Relaxed structures from a DFT study of Co on Ga's site in GaP (F-43m)

They can include metastable forms and reference structures, such as a clean host or a free molecule. Learned potentials proposed many of the starting structures, and made any amorphous part.

A periodic cell (CoGa107P108, charge -1, net moment 3 μB), relaxed in HSE06:
216
Lattice="0 0 16.3558 0 16.3559 0 -16.3559 0 0" pbc="T T T"
Ga -10.915 0 0
Ga -5.441 0 0.001
Ga -13.646 2.71 0.024
Ga -8.178 2.724 0
Ga 0 5.441 0
Ga -10.904 5.452 0.001
Ga -13.632 8.178 0
Ga -8.178 8.178 0
Ga -2.724 8.178 0
Ga -5.451 10.904 0.002
Ga 0 10.915 0
Ga -8.178 13.632 0
Ga -2.71 13.646 0.024
Co -16.354 16.354 0.002
P -15.012 1.345 1.343
P -1.344 15.012 1.344
P -9.543 1.362 1.362
P -4.079 1.362 1.362
P -12.264 4.092 1.361
P -6.814 4.088 1.363
P -1.362 4.08 1.362
P -14.993 6.814 1.362
P -9.54 6.816 1.363
P -4.088 6.814 1.363
P -12.268 9.543 1.363
P -6.816 9.54 1.363
P -1.362 9.543 1.362
P -14.994 12.277 1.361
P -9.543 12.268 1.363
P -4.091 12.265 1.361
P -12.277 14.995 1.361
P -6.813 14.993 1.362
Ga -13.646 0.025 2.71
Ga -8.178 0 2.724
Ga -16.331 2.71 2.71
Ga -10.908 2.726 2.726
Ga -5.444 2.719 2.72
Ga -13.63 5.448 2.726
Ga -2.72 5.444 2.719
Ga -8.177 5.45 2.725
Ga -10.906 8.179 2.725
Ga -5.451 8.177 2.725
Ga 0 8.178 2.724
Ga -13.637 10.913 2.719
Ga -8.179 10.906 2.725
Ga -2.726 10.908 2.726
Ga -10.913 13.637 2.719
Ga -5.448 13.63 2.726
Ga -0.025 13.647 2.71
Ga -2.709 16.332 2.71
P -12.265 1.361 4.091
P -6.814 1.363 4.088
P -1.362 1.362 4.08
P -14.995 4.092 4.091
P -9.541 4.089 4.089
P -4.087 4.087 4.087
P -12.267 6.816 4.089
P -6.815 6.815 4.089
P -1.363 6.814 4.088
P -14.993 9.542 4.087
P -9.542 9.542 4.089
P -4.089 9.541 4.089
P -12.269 12.269 4.087
P -6.816 12.267 4.089
P -1.361 12.265 4.091
P -14.994 14.994 4.079
P -9.543 14.993 4.087
P -4.091 14.995 4.091
Ga 0 0 5.441
Ga -13.63 2.726 5.448
Ga -2.719 2.719 5.444
Ga -5.449 5.449 5.449
Ga -10.907 10.907 5.449
Ga -13.637 13.637 5.444
Ga -2.726 13.63 5.448
Ga -10.905 0.002 5.451
Ga -8.177 2.725 5.45
Ga -10.905 5.452 5.451
Ga 0.002 5.451 5.452
Ga -13.631 8.179 5.45
Ga -8.178 8.178 5.451
Ga -2.725 8.177 5.451
Ga -5.452 10.905 5.451
Ga -0.002 10.905 5.451
Ga -8.179 13.631 5.45
Ga -5.451 16.354 5.452
P -14.994 1.362 6.813
P -9.54 1.363 6.816
P -4.088 1.363 6.814
P -12.267 4.089 6.815
P -6.815 4.089 6.815
P -1.363 4.088 6.814
P -14.993 6.816 6.816
P -9.541 6.815 6.815
P -4.089 6.814 6.815
P -12.267 9.542 6.814
P -6.815 9.541 6.815
P -1.363 9.54 6.816
P -14.993 12.268 6.814
P -9.542 12.267 6.814
P -4.089 12.267 6.815
P -12.268 14.993 6.813
P -6.816 14.993 6.816
P -1.363 14.993 6.813
Ga -13.632 0 8.178
Ga -8.178 0 8.178
Ga -2.724 0 8.178
Ga -10.905 2.725 8.179
Ga -5.45 2.725 8.178
Ga 0 2.724 8.178
Ga -13.631 5.45 8.179
Ga -8.178 5.451 8.178
Ga -2.725 5.45 8.178
Ga -10.905 8.178 8.178
Ga -5.451 8.178 8.178
Ga -0.001 8.178 8.178
Ga -13.631 10.905 8.177
Ga -8.178 10.905 8.178
Ga -2.725 10.905 8.179
Ga -10.905 13.631 8.177
Ga -5.45 13.631 8.179
Ga 0 13.632 8.178
P -12.268 1.363 9.542
P -6.816 1.363 9.54
P -1.362 1.362 9.543
P -14.992 4.088 9.542
P -9.541 4.089 9.542
P -4.089 4.089 9.541
P -12.267 6.815 9.541
P -6.815 6.815 9.541
P -1.363 6.816 9.54
P -14.993 9.54 9.54
P -9.541 9.541 9.541
P -4.089 9.541 9.542
P -12.267 12.267 9.54
P -6.815 12.267 9.542
P -1.364 12.268 9.542
P -14.994 14.994 9.543
P -9.54 14.993 9.54
P -4.088 14.992 9.542
Ga -10.904 -0.002 10.904
Ga -5.451 0.002 10.905
Ga 0 0 10.915
Ga -13.637 2.72 10.912
Ga -8.178 2.725 10.905
Ga -2.726 2.726 10.908
Ga -10.906 5.449 10.906
Ga -5.451 5.451 10.905
Ga -0.002 5.451 10.905
Ga -13.631 8.177 10.905
Ga -8.178 8.178 10.905
Ga -2.725 8.178 10.905
Ga -10.905 10.905 10.904
Ga -5.449 10.906 10.906
Ga 0.002 10.904 10.904
Ga -13.63 13.63 10.907
Ga -8.177 13.631 10.905
Ga -2.719 13.637 10.912
P -14.994 1.362 12.276
P -9.542 1.363 12.268
P -4.09 1.36 12.266
P -12.268 4.087 12.268
P -6.815 4.089 12.267
P -1.36 4.09 12.266
P -14.992 6.814 12.268
P -9.541 6.815 12.267
P -4.089 6.815 12.267
P -12.267 9.541 12.267
P -6.814 9.541 12.267
P -1.363 9.542 12.268
P -14.995 12.265 12.264
P -9.541 12.267 12.267
P -4.087 12.268 12.269
P -12.265 14.995 12.264
P -6.814 14.993 12.268
P -1.362 14.994 12.276
Ga -8.178 0 13.632
Ga -2.709 0.025 13.647
Ga -10.911 2.719 13.636
Ga -5.447 2.726 13.63
Ga -0.024 2.709 13.647
Ga -13.637 5.444 13.636
Ga -2.726 5.447 13.63
Ga -8.178 5.45 13.631
Ga -10.905 8.177 13.63
Ga -5.45 8.178 13.631
Ga 0 8.178 13.632
Ga -13.63 10.908 13.629
Ga -8.177 10.905 13.63
Ga -2.719 10.912 13.637
Ga -16.331 13.647 13.646
Ga -10.908 13.63 13.629
Ga -5.444 13.637 13.636
Ga -13.646 16.332 13.646
P -1.342 1.342 15.014
P -12.276 1.362 14.994
P -6.813 1.362 14.994
P -14.994 4.08 14.994
P -9.542 4.088 14.992
P -4.09 4.09 14.996
P -12.268 6.814 14.992
P -6.816 6.816 14.993
P -1.362 6.813 14.994
P -14.994 9.543 14.993
P -9.54 9.54 14.993
P -4.088 9.542 14.993
P -12.265 12.265 14.994
P -6.814 12.268 14.992
P -1.362 12.277 14.994
P -15.012 15.013 15.011
P -9.543 14.994 14.993
P -4.08 14.994 14.994
Ga -2.709 2.709 16.332
Ga -13.647 13.647 16.33
Ga -5.451 5.451 16.354
Ga -10.905 10.905 16.354

A periodic cell (CoGa107P108, net moment 2 μB), relaxed in HSE06:
216
Lattice="0 0 16.3558 0 16.3559 0 -16.3559 0 0" pbc="T T T"
Ga -5.443 0.002 -0.001
Ga -13.66 2.704 0.013
Ga -8.178 2.722 0.001
Ga -10.911 5.446 -0.001
Ga -0.003 5.448 0.003
Ga -13.632 8.179 0.001
Ga -2.725 8.177 -0.001
Ga -16.354 10.909 0
Ga -10.904 10.904 0
Ga -8.179 13.632 0
Ga -10.913 16.352 0.004
P -15.035 1.33 1.364
P -9.544 1.361 1.362
P -4.081 1.367 1.358
P -12.278 4.08 1.364
P -6.814 4.088 1.362
P -1.364 4.084 1.364
P -14.994 6.814 1.363
P -9.543 6.812 1.363
P -4.089 6.814 1.363
P -12.266 9.54 1.363
P -6.812 9.545 1.362
P -1.362 9.541 1.362
P -14.989 12.267 1.363
P -9.542 12.269 1.363
P -4.077 12.277 1.359
P -12.278 14.992 1.364
P -6.813 14.996 1.36
P -1.327 15.012 1.351
Ga -13.643 0.016 2.717
Ga -8.179 0.001 2.724
Ga -2.701 0.007 2.707
Ga -16.339 2.726 2.721
Ga -10.908 2.723 2.725
Ga -5.446 2.725 2.721
Ga -8.177 5.45 2.724
Ga -2.722 5.449 2.723
Ga -13.631 5.451 2.727
Ga -10.903 8.179 2.725
Ga -5.45 8.179 2.722
Ga 0.001 8.178 2.727
Ga -13.63 10.905 2.725
Ga -8.177 10.909 2.722
Ga -2.72 10.909 2.721
Ga -10.911 13.634 2.722
Ga -5.445 13.638 2.719
Ga 0.002 13.64 2.717
P -12.266 1.361 4.093
P -6.814 1.364 4.086
P -1.36 1.369 4.091
P -14.993 4.095 4.096
P -9.542 4.088 4.088
P -4.089 4.089 4.089
P -12.265 6.815 4.089
P -6.815 6.816 4.087
P -1.364 6.815 4.089
P -14.991 9.54 4.089
P -9.538 9.543 4.087
P -4.088 9.544 4.087
P -12.267 12.267 4.089
P -6.81 12.271 4.085
P -1.36 12.268 4.089
P -14.989 14.992 4.091
P -9.542 14.993 4.087
P -4.079 14.998 4.082
Ga -5.446 0.006 5.447
Ga 0.002 0.001 5.448
Ga -5.451 5.453 5.45
Ga -8.177 8.179 5.449
Ga -2.725 8.18 5.45
Ga -10.903 10.906 5.45
Ga -5.45 10.908 5.448
Ga -8.176 13.634 5.447
Ga -2.721 13.635 5.448
Ga -10.904 0 5.452
Ga -13.629 2.726 5.451
Ga -8.178 2.726 5.45
Ga -2.724 2.728 5.452
Ga -10.904 5.451 5.451
Ga 0 5.455 5.455
Ga -13.629 8.178 5.452
Ga -16.352 10.905 5.452
Ga -13.63 13.631 5.452
P -14.993 1.364 6.816
P -9.541 1.362 6.815
P -4.089 1.365 6.816
P -12.267 4.089 6.817
P -6.816 4.089 6.814
P -1.364 4.091 6.817
P -14.992 6.816 6.817
P -9.541 6.815 6.815
P -4.09 6.816 6.814
P -12.265 9.541 6.814
P -6.814 9.543 6.813
P -1.363 9.542 6.814
P -14.991 12.266 6.816
P -9.538 12.268 6.813
P -4.088 12.269 6.813
P -12.266 14.992 6.816
P -6.812 14.994 6.811
P -1.362 14.994 6.816
Ga -13.631 -0.001 8.177
Ga -8.177 0.003 8.177
Ga -2.725 0.001 8.179
Ga -10.905 2.725 8.179
Ga -5.454 2.728 8.179
Ga -0.001 2.725 8.178
Ga -13.631 5.451 8.179
Ga -8.179 5.452 8.178
Ga -2.727 5.453 8.178
Ga -10.904 8.178 8.177
Ga -5.451 8.179 8.177
Ga 0 8.178 8.178
Ga -13.629 10.903 8.178
Ga -8.177 10.906 8.176
Ga -2.724 10.906 8.176
Ga -10.902 13.631 8.177
Ga -5.45 13.633 8.177
Ga 0.001 13.629 8.178
P -12.27 1.361 9.544
P -6.818 1.363 9.542
P -1.364 1.363 9.542
P -14.994 4.088 9.543
P -9.543 4.088 9.543
P -4.091 4.091 9.54
P -12.267 6.814 9.542
P -6.816 6.815 9.541
P -1.364 6.816 9.54
P -14.992 9.538 9.539
P -9.54 9.541 9.541
P -4.089 9.542 9.54
P -12.265 12.266 9.54
P -6.814 12.268 9.54
P -1.363 12.267 9.541
P -14.993 14.992 9.542
P -9.542 14.992 9.543
P -4.089 14.993 9.542
Ga -10.909 0 10.908
Ga -5.452 0.002 10.904
Ga -13.637 2.721 10.909
Ga -8.181 2.725 10.907
Ga -2.728 2.728 10.905
Ga -10.907 5.45 10.906
Ga -5.454 5.452 10.905
Ga -0.003 5.452 10.904
Ga -13.63 8.176 10.905
Ga -8.179 8.178 10.904
Ga -2.727 8.178 10.903
Ga -10.903 10.905 10.904
Ga -5.451 10.906 10.904
Ga 0.001 10.901 10.901
Ga -13.63 13.628 10.903
Ga -8.177 13.632 10.906
Ga -2.722 13.634 10.906
Ga -0.002 16.354 10.907
P -15.001 1.359 12.276
P -9.546 1.361 12.272
P -4.091 1.363 12.264
P -12.272 4.084 12.271
P -6.817 4.088 12.268
P -1.365 4.09 12.265
P -14.994 6.813 12.269
P -9.543 6.813 12.268
P -4.091 6.816 12.266
P -12.266 9.539 12.267
P -6.816 9.542 12.267
P -1.363 9.54 12.266
P -14.992 12.26 12.26
P -9.541 12.268 12.268
P -4.088 12.268 12.267
P -12.275 14.991 12.273
P -6.814 14.994 12.268
P -1.363 14.992 12.272
Ga -8.178 -0.001 13.633
Ga -2.708 0.025 13.636
Ga -10.915 2.719 13.636
Ga -5.449 2.726 13.63
Ga -0.025 2.714 13.64
Ga -13.637 5.446 13.634
Ga -8.181 5.449 13.631
Ga -2.728 5.451 13.629
Ga -10.905 8.177 13.63
Ga -5.453 8.178 13.629
Ga -0.001 8.178 13.631
Ga -13.629 10.906 13.629
Ga -8.178 10.906 13.63
Ga -2.723 10.906 13.628
Ga -16.335 13.637 13.629
Ga -10.908 13.63 13.632
Ga -5.445 13.636 13.631
Ga -13.657 16.339 13.647
P -1.343 1.335 15.022
P -12.284 1.354 15
P -6.813 1.363 14.993
P -15.002 4.079 14.996
P -9.546 4.084 14.995
P -4.091 4.092 14.993
P -12.271 6.812 14.994
P -6.817 6.814 14.993
P -1.364 6.814 14.993
P -14.993 9.541 14.992
P -9.541 9.54 14.994
P -4.088 9.541 14.992
P -12.266 12.263 14.994
P -6.814 12.271 14.992
P -1.357 12.268 14.987
P -15.032 14.996 15.024
P -9.544 14.993 14.994
P -4.08 15 14.989
Co -16.349 0.005 16.349
Ga -2.709 2.719 16.331
Ga -5.445 10.911 16.35
Ga -13.643 13.639 16.337
Ga -2.698 13.653 16.348
Ga -5.452 5.451 16.354
Ga -8.177 8.178 16.353
